r²SCAN run on BaScPd2 (space group P4/mmm) finished: closest Sc–Pd contact distance = 2.83 Å, closest Ba–Pd contact distance = 3.39 Å
r²SCAN run on tetragonal Ba2RhPd4Sb3 (space group No. 115) finished: closest Pd–Sb contact distance = 2.67 Å, closest Rh–Pd contact distance = 2.67 Å, closest Ba–Rh contact distance = 3.51 Å
r²SCAN+rVV10 run on monoclinic MnN2F2 (space group No. 12) finished: N–N nearest-neighbor distance = 1.09 Å, closest Mn–F contact distance = 2.13 Å
r²SCAN run on trigonal LiZnAlF6 (space group No. 163) finished: closest Al–F contact distance = 1.81 Å, closest Zn–F contact distance = 2.03 Å, closest Li–F contact distance = 2.12 Å
r²SCAN run on orthorhombic La2GaAl3 (space group No. 69) finished: closest Ga–Al contact distance = 2.52 Å, closest La–Al contact distance = 3.38 Å
r²SCAN+rVV10 run on rhombohedral CdClF (space group No. 166) finished: closest Cd–F contact distance = 2.30 Å, closest Cd–Cl contact distance = 2.61 Å
r²SCAN run on cubic NaYRuH6 (space group No. 216) finished: closest Ru–H contact distance = 1.70 Å, closest Na–H contact distance = 2.47 Å, closest Y–H contact distance = 2.47 Å
r²SCAN run on rhombohedral Na3NiRh3S8 (space group No. 166) finished: closest Ni–S contact distance = 2.30 Å, closest Rh–S contact distance = 2.38 Å, closest Na–S contact distance = 2.84 Å
r²SCAN+U run on monoclinic AgCoF4 (space group No. 12) finished: closest Co–F contact distance = 1.81 Å, closest Ag–F contact distance = 2.39 Å
r²SCAN run on Pd2Cu3Ag (space group P4/mmm) finished: closest Pd–Cu contact distance = 2.57 Å, closest Cu–Ag contact distance = 2.65 Å
r²SCAN run on tetragonal MgRh2PtB (space group No. 123) finished: closest Pt–B contact distance = 2.05 Å, closest Rh–B contact distance = 2.05 Å, closest Mg–Pt contact distance = 2.89 Å
r²SCAN run on ScTa4B6 (space group Cmmm) finished: B–B nearest-neighbor distance = 1.83 Å, closest Ta–B contact distance = 2.38 Å, closest Sc–B contact distance = 2.46 Å